First-principles data

We ran optB88-vdW on rev-vdW-DF2 geometries on an ordered monolayer of C6H6O (R-OH → RO* + H*, R = phenyl, H* on a surface anion) on bare β-Ga2O3(010) (4.37 molecules per nm², 3 per cell) (remark: this kind of calculation missed its lab check; such changes were mostly too negative) and found that its vacuum level shift ΔE_vac on coating, excluding band bending is -0.90 eV.